First-principles data

compound	symmetry	method	remark	mixing enthalpy with respect to P3m1 CuSnSb and P3m1 AgSnSb [meV atom⁻¹]
rhombohedral Cu₂AgSn₃Sb₃	R3, No. 146	DFT-LDA	doubtful: it includes the strain energy of another functional's geometry	1.367